Simulation summary

tetragonal ScHf2TaO8 (I-4), under biaxial strain of +2% in the (001) plane by rSCAN => calculated band gap 4.07 eV
monoclinic La2TaPO8 (Cm) by MACE-MPA-0 (machine-learned potential) => lowest optical phonon at the zone centre (negative if imaginary) -543.7 cm⁻¹
tetragonal GeInSbSe4 (I-4m2) by MACE-MPA-0 (machine-learned potential) => formation energy -0.25 eV per atom
SrSc2ZrO6 (Pmc21) by MACE-MPA-0 (machine-learned potential) => formation energy -3.45 eV per atom